r2SCAN+rVV10 gives the copper (111) face carrying 25% of a monolayer of N (remark: the added element's arrangement is assumed) a d-band centre of top-layer Cu relative to the Fermi level of -2.98 eV.